Relaxed structures from a DFT study of an O vacancy near the interface of SiO2 on Si0.75Ge0.25(110) strained to Si

They can include metastable forms and reference structures, such as a clean host or a free molecule. Learned potentials proposed many of the starting structures, and made any amorphous part.

A periodic cell (Ge48H12O145Si256), relaxed in HSE06:
461
Lattice="10.8886 11.5491 0 -10.8886 11.5491 0 -0.1192 0.8476 31.2664" pbc="T T T"
Si 1.474 4.065 0.494
Si 2.84 6.014 0.647
Si -2.921 6.074 0.631
Si 1.459 7.89 0.647
Si -9.39 11.856 0.63
Si 1.501 11.857 0.638
Si 7.94 13.704 0.647
Si 1.513 15.627 0.565
Si -2.923 17.625 0.642
Si -8.159 9.868 0.722
Si 2.728 9.867 0.725
Si -2.954 13.713 0.654
Si 2.868 17.571 0.688
Si 1.472 19.434 0.66
Si -4.179 8.029 0.838
Si -2.826 9.938 0.802
Si 8.068 9.93 0.808
Si -7.999 13.745 0.773
Si 2.904 13.738 0.799
Si 6.69 15.677 0.845
Si 6.707 8.029 0.852
Si -4.262 11.77 0.864
Si 6.632 11.763 0.868
Si -4.205 15.684 0.851
Si 0.014 4.117 2.437
Si 0.001 0.298 2.51
Si -1.393 2.198 2.467
Si -1.397 6.02 2.465
Si -0.001 11.849 2.512
Si -1.392 13.75 2.47
Si 0.017 15.668 2.466
Si -1.396 17.57 2.474
Ge 0.013 7.948 2.57
Si -1.353 9.922 2.614
Ge 0.016 19.496 2.577
Si -1.351 21.469 2.622
Si 4.006 6.035 2.695
Si -6.901 9.9 2.707
Si 3.988 9.899 2.709
Si 4.03 17.59 2.721
Ge -5.494 7.991 2.796
Ge 5.382 7.982 2.799
Si -5.55 11.797 2.789
Si 5.35 11.789 2.799
Si -6.849 13.73 2.786
Si 4.055 13.723 2.805
Ge -5.492 15.673 2.82
Ge 5.41 15.669 2.821
Si 1.278 4.162 4.476
Si -2.687 6.045 4.495
Si -9.657 11.817 4.545
Si 1.233 11.818 4.546
Si -2.733 13.745 4.47
Si 8.159 13.742 4.472
Si 1.284 15.711 4.496
Si -2.69 17.593 4.5
Si 2.663 6.046 4.597
Si 1.296 7.943 4.612
Ge -8.246 9.902 4.647
Ge -2.706 9.907 4.599
Ge 2.642 9.902 4.648
Ge 8.183 9.901 4.608
Si -4.109 11.841 4.618
Si 6.786 11.837 4.629
Ge -8.284 13.75 4.644
Si 2.668 17.596 4.61
Si 1.298 19.491 4.619
Si -4.064 7.945 4.674
Si 6.818 7.941 4.676
Ge 2.61 13.748 4.654
Si -4.035 15.681 4.667
Si 6.861 15.68 4.67
Si -0.042 0.244 6.512
Ge -1.425 2.171 6.485
Ge -0.023 4.155 6.488
Si 4.078 6.047 6.499
Si -1.392 6.094 6.463
Si -0.04 11.796 6.512
Ge -1.427 13.721 6.482
Ge -0.023 15.703 6.5
Si -1.394 17.642 6.469
Si 4.08 17.597 6.509
Si -5.456 7.976 6.572
Si -0.028 7.984 6.551
Si 5.432 7.975 6.576
Si -6.806 9.903 6.57
Si -1.378 9.893 6.579
Si 4.084 9.903 6.572
Si -5.431 11.811 6.562
Si 5.46 11.81 6.572
Ge -6.816 13.761 6.59
Ge 4.077 13.76 6.599
Si -5.422 15.699 6.559
Si 5.469 15.699 6.561
Si -0.029 19.532 6.557
Si -1.38 21.439 6.591
Ge -2.766 6.072 8.421
Ge -2.768 17.621 8.427
Si 1.333 4.116 8.476
Ge 2.716 6.061 8.472
Si -4.143 8.017 8.524
Si 1.337 8.008 8.476
Si 6.745 8.017 8.53
Si -8.152 9.881 8.504
Si -2.744 9.906 8.495
Si 2.74 9.883 8.506
Si 8.144 9.906 8.512
Ge -9.547 11.823 8.474
Si -4.099 11.823 8.49
Ge 1.345 11.825 8.473
Si 6.791 11.824 8.503
Si -2.766 13.746 8.47
Si 8.123 13.747 8.473
Si -8.19 13.778 8.531
Si 2.702 13.779 8.539
Si -4.117 15.659 8.495
Si 1.334 15.665 8.485
Si 6.773 15.66 8.496
Ge 2.714 17.611 8.478
Si 1.333 19.557 8.484
Si -0.039 0.283 10.442
Si -1.402 2.201 10.397
Si -0.01 4.097 10.406
Ge -1.341 6.077 10.393
Si 4.079 6.101 10.43
Si 0.021 8.036 10.431
Si -1.376 9.913 10.41
Ge -5.486 11.825 10.444
Si -0.036 11.832 10.438
Si -1.401 13.748 10.392
Si -0.013 15.646 10.413
Ge -1.344 17.625 10.402
Si 4.073 17.652 10.435
Si 0.015 19.587 10.441
Si -1.382 21.465 10.436
Si -5.46 8 10.479
Si 5.431 8.001 10.486
Si -6.857 9.872 10.472
Si 4.035 9.875 10.476
Ge 5.406 11.827 10.463
Si -6.881 13.762 10.465
Si 4.01 13.764 10.473
Ge -5.474 15.685 10.461
Ge 5.414 15.689 10.461
Si 1.322 4.118 12.347
Si -2.756 13.757 12.318
Si 8.131 13.762 12.325
Ge -2.749 6.073 12.38
Ge 2.681 6.085 12.355
Si -4.144 8.009 12.433
Si 1.313 8.041 12.406
Si 6.745 8.013 12.444
Si -8.184 9.916 12.419
Ge -2.725 9.915 12.385
Si 2.712 9.92 12.424
Ge 8.162 9.922 12.424
Si -9.547 11.819 12.359
Si 1.346 11.821 12.357
Si -4.113 11.851 12.401
Si 6.774 11.857 12.428
Si -8.212 13.75 12.393
Si 2.676 13.752 12.399
Si -4.104 15.66 12.412
Si 1.318 15.667 12.354
Si 6.78 15.664 12.413
Ge -2.753 17.622 12.389
Ge 2.669 17.637 12.358
Si 1.298 19.593 12.42
Ge -1.363 13.785 14.246
Ge -1.363 2.238 14.252
Si 0.016 4.175 14.292
Si -1.346 6.088 14.299
Ge 4.109 6.091 14.335
Si -5.47 11.843 14.321
Ge 0.022 11.799 14.348
Si -6.826 13.741 14.294
Si 4.054 13.742 14.307
Si -5.46 15.641 14.326
Si 5.415 15.645 14.324
Si 0.008 15.726 14.297
Si -1.36 17.637 14.314
Ge 4.088 17.643 14.342
Si -0.014 8.004 14.356
Si -5.463 8.055 14.39
Si 5.434 8.063 14.404
Si -6.858 9.937 14.386
Si -1.398 9.882 14.373
Si 4.037 9.946 14.396
Si 5.422 11.852 14.357
Si -0.039 19.558 14.373
Si -1.415 21.441 14.434
Ge 0.017 23.349 14.353
Si 1.471 4.124 16.144
Ge -2.809 6.08 16.178
Si -4.125 11.848 16.245
Si -8.098 13.744 16.25
Si 1.454 15.676 16.155
Si 6.744 15.662 16.244
Ge -2.815 17.633 16.201
Si 2.74 6.061 16.272
Si -2.807 9.928 16.255
Si 8.073 9.95 16.349
Si -9.515 11.876 16.325
Si 1.363 11.87 16.335
Si 6.747 11.86 16.307
Si 2.775 13.745 16.261
Ge -2.681 13.766 16.265
Ge 8.206 13.767 16.272
Si -4.144 15.661 16.26
Si 2.708 17.621 16.279
Si -4.195 8.041 16.382
Ge 1.322 8.002 16.37
Si 6.692 8.051 16.407
Si -8.181 9.941 16.372
Si 2.733 9.957 16.391
Ge 1.269 19.559 16.398
Si -1.362 5.962 18.026
Si 0.201 4.225 18.056
Si 0.186 15.785 18.07
Si -1.384 17.525 18.065
Si -1.201 2.356 18.169
Si 4.048 6.008 18.213
Si -0.227 7.997 18.244
Si -1.475 9.997 18.164
Si -5.43 11.814 18.199
Si -6.764 13.747 18.199
Si 4.106 13.763 18.213
Si -1.212 13.904 18.173
Si -5.438 15.673 18.227
Si 5.445 15.678 18.203
Si 4.037 17.556 18.199
Si -0.027 11.837 18.255
Si 5.47 11.853 18.296
Si -0.285 19.583 18.296
Si -1.505 21.63 18.295
Si 0.006 23.406 18.254
Si -5.601 7.963 18.358
Si 5.291 7.971 18.384
Si -6.88 9.993 18.364
Si 4.025 10.011 18.407
O -2.28 5.509 19.322
H -7.689 13.733 19.369
H 3.179 13.789 19.382
O -2.252 14.312 19.383
O 8.657 14.303 19.399
O -2.296 17.061 19.36
O 1.05 4.363 19.476
O -4.458 11.739 19.526
O 6.402 15.657 19.549
O 1.042 15.93 19.485
O 3.121 5.984 19.569
O -2.357 10.134 19.552
O -9.988 11.64 19.62
O 0.858 11.604 19.623
O -4.498 15.656 19.586
O 3.129 17.532 19.568
O -7.743 10.295 19.745
O 8.619 10.423 19.733
O 6.42 11.854 19.652
O -4.798 7.695 19.79
O 6.119 7.717 19.805
O 3.123 10.293 19.768
Si -2.916 4.14 19.904
Si -2.923 15.682 19.934
Si 1.919 5.349 20.427
Si 1.921 16.912 20.43
Si 0.277 7.932 20.523
Si -3.464 10.876 20.456
Si -9.09 10.682 20.57
Si 1.764 10.663 20.58
Si 0.29 19.505 20.55
Si 7.419 11.046 20.653
O 1.026 6.566 20.997
O 1.067 9.268 20.985
O 1.045 18.138 21.007
O 1.09 20.844 20.981
H -1.039 7.954 21.186
H -1.009 19.538 21.249
Si -4.781 8.206 21.318
Si 6.141 8.229 21.334
O -4.232 9.726 21.292
O 6.685 9.748 21.312
O -2.637 4.16 21.463
O -2.812 11.909 21.51
O -2.615 15.679 21.492
O 2.499 4.516 21.67
O 2.491 16.077 21.675
O -8.897 11.478 21.949
O -6.258 8.239 21.993
O 4.662 8.25 22.009
O 1.942 11.462 21.961
O -3.911 7.226 22.29
O -3.873 18.796 22.299
O 4.947 15.508 22.535
O -7.794 13.664 22.605
O 3.069 13.654 22.558
O -5.937 15.531 22.571
Si 7.659 12.299 22.719
Si 3.352 15.235 22.719
Si -7.532 15.25 22.739
O 6.588 13.512 22.848
Si -2.172 4.59 22.923
Si -2.164 16.151 22.946
O -1.73 6.151 23.017
Si -3.191 12.385 23.007
O -4.277 13.569 23.017
O -1.694 17.706 23.013
Si -8.795 12.53 23.166
Si 2.072 12.534 23.157
O 9.088 12.809 23.289
O -0.908 3.721 23.394
Si -2.807 7.269 23.49
Si 6.085 14.889 23.523
O -0.933 15.261 23.461
Si -2.763 18.83 23.495
O 0.711 1.673 23.643
Si -6.445 8.343 23.598
Si 4.482 8.367 23.614
O 0.699 13.238 23.644
Si -4.805 14.972 23.598
O -2.479 8.856 23.673
O -2.427 20.417 23.673
O -3.519 4.292 23.792
O -3.873 11.16 23.771
O 7.125 11.186 23.755
O -1.858 12.816 23.781
O -3.526 15.939 23.815
Si -0.741 2.237 24.024
O -7.686 9.284 23.968
O 3.25 9.318 23.987
O 4.132 6.898 24.22
O -5.072 8.925 24.245
O 5.862 8.956 24.241
Si -0.686 13.835 24.185
O 4.112 18.419 24.197
O 2.943 4.082 24.265
O 2.954 15.588 24.257
Si -3.665 9.714 24.41
Si 7.277 9.737 24.4
O -8.196 11.774 24.47
O 2.69 11.8 24.465
H 0.425 9.198 24.794
O 0.82 10.068 24.831
H 0.377 20.764 24.872
O 0.8 21.622 24.85
O -3.081 6.827 25.045
Si -8.49 10.262 24.974
Si 2.413 10.287 24.976
O 5.344 14.718 24.967
O -5.545 14.832 25.039
O -3.031 18.402 25.055
Si 3.936 15.309 25.523
O -1.004 2.407 25.634
Si -6.988 15.362 25.552
Si 3.611 6.71 25.746
Si 3.642 18.215 25.737
O -0.773 14.078 25.791
O 2.006 6.951 25.857
O 2.038 18.444 25.885
O -3.302 9.94 25.965
O 7.62 9.959 25.96
O -0.604 7.101 26.106
O -0.569 18.683 26.132
O -1.849 4.833 26.28
O 4.012 5.245 26.303
Si -2.087 6.432 26.266
O -1.81 16.427 26.348
O 4.092 16.75 26.256
Si -2.056 18.022 26.294
O -7.989 9.997 26.496
O 2.893 10.043 26.509
H -4.274 12.255 26.469
H 6.665 12.271 26.494
O -7.624 14.237 26.502
O 3.291 14.229 26.517
O -6.494 7.815 26.574
O 4.368 7.851 26.586
Si -1.473 3.37 26.861
Si 0.795 7.016 26.924
Si 0.829 18.565 26.947
Si -4.127 10.898 26.993
Si 6.788 10.904 26.994
Si -1.418 14.985 26.965
O -5.56 10.236 27.229
O 5.339 10.262 27.196
Si -6.798 9.236 27.283
Si 4.089 9.28 27.287
O -2.739 6.994 27.629
O 8.121 14.326 27.639
O -2.748 14.354 27.648
O -2.731 18.587 27.645
O -9.476 12.822 27.794
O 1.407 12.854 27.805
O 0.867 5.755 27.901
O 0.975 8.298 27.876
Si -8.218 13.819 27.93
Si 2.678 13.835 27.944
O 0.876 17.32 27.943
O 1.022 19.856 27.882
O -0.363 3.524 28.04
O -0.391 15.13 28.209
O -3.386 10.931 28.425
O 7.511 10.889 28.437
O -0.992 12.043 28.566
O 9.9 12.016 28.564
O 2.176 3.614 28.688
O -1.21 9.448 28.722
O 2.196 15.185 28.7
O -1.184 20.973 28.734
Si 0.775 4.413 28.766
O -7.032 8.835 28.837
O 3.869 8.888 28.845
O -7.112 13.049 28.827
O 3.768 13.05 28.846
Si 0.807 15.999 28.838
O -3.479 4.938 28.947
O -3.492 16.511 28.941
Si -3.448 6.534 28.998
Si -10.315 12.104 28.968
Si 0.571 12.119 28.969
Si -3.42 14.915 29.012
Si 7.474 14.892 29.011
Si -3.45 18.107 29.003
O -4.957 7.119 29.088
Si 0.351 9.184 29.053
O 1.125 10.605 29.119
Si -1.946 10.841 29.095
Si 8.955 10.811 29.102
O -4.942 14.41 29.103
O 5.95 14.395 29.118
O -4.957 18.699 29.084
Si 0.379 20.72 29.067
O 1.139 22.147 29.144
Si 4.77 7.984 29.849
Si -6.115 7.96 29.851
Si -6.078 13.627 29.923
Si 4.81 13.62 29.939
O 0.51 4.774 30.327
O -2.567 6.979 30.295
O -2.572 14.476 30.332
O 8.332 14.455 30.326
O -2.571 18.537 30.306
O -10.195 12.864 30.394
O 0.698 12.863 30.402
O 0.568 16.372 30.392
O 0.479 8.521 30.518
O 0.506 20.046 30.526
O 3.779 6.976 30.641
O -2.048 10.927 30.698
O 8.852 10.904 30.706
O 3.795 18.51 30.67
O -5.37 12.471 30.798
O 5.513 12.458 30.81
O -5.372 8.981 30.855
O 5.51 8.985 30.874
H -7.323 10.738 30.858
H 3.56 10.743 30.858
O -6.904 14.6 30.913
O 3.992 14.597 30.932
H -5.299 16.57 31.001
H 5.591 16.563 31.001
